## V4W3Mn(110) slab in P4/mmm, No. 123, 6.4 Å thick film
PBEsol results
D(E) averaged from about 0.2 eV below to about 0.2 eV above E_F: 1.167 states/eV per atom

## TiCoAs in Pnma, (010) surface, 7.3 Å film
r²SCAN results
D(E) averaged from about 0.2 eV below to about 0.2 eV above E_F: 0.812 states/eV per atom